r2SCAN meta-GGA predicts that Cu<sub>2</sub>ZnSnSe<sub>3</sub>Te [#8] has a density of states within about 0.2 eV of the Fermi level of 0.041 states/eV per atom.
PBEsol+DMFT predicts that NbMo<sub>2</sub>Se<sub>2</sub>Te<sub>4</sub> [#156] (-4.5% biaxial strain in the (0001) plane) has a largest lasting moment of a d shell in the paramagnet of 0.226 μB, a largest instantaneous moment of a d shell of 1.763 μB and a mass enhancement of the quasiparticles of 1.124.
DFT (PBEsol) gives Ca2AlSbO6 [C2/m] a static dielectric constant of 19.1.
LDA (VWN) predicts that Mg2YSi2 [I4/mmm] has a density of states within about 0.2 eV of the Fermi level of 0.422 states/eV per atom.
HSE06 hybrid DFT gives silver bismuth tungstate (AgBiW<sub>2</sub>O<sub>8</sub>) [#2] a transverse speed of sound in a polycrystal of 2.252 km/s and an elastic Debye temperature of 312.6 K.
SevenNet-l3i5 (machine-learned potential) gives TiWCrC<sub>3</sub> [#156] a volume of 9.8 Å³ per atom.
HSE06 hybrid DFT gives CaAg<sub>2</sub>Sn [#123] a density of states within about 0.2 eV of the Fermi level of 0.346 states/eV per atom, a shear modulus (Hill average) of 23.31 GPa, a Young's modulus (Hill average) of 60.99 GPa, an elastic constant C11 of 83.77 GPa, an elastic constant C12 of 35.39 GPa and an elastic constant C13 of 40.80 GPa.
HSE06 hybrid DFT predicts that Ni<sub>6</sub>Au<sub>3</sub>Zn<sub>2</sub>Cu [#12] (remark: doubtful: the cell isn't fully relaxed) has a density of states within about 0.4 eV of the Fermi level of 0.208 states/eV per atom, a spin polarisation near the Fermi level of 8.81 % and a largest spin moment on one atom of 0.945 μB.